Crystal; Space group; Theory; Volume [Å³/atom]
Mn4FeSb5; No. 20; DFT-r2SCAN; 21.1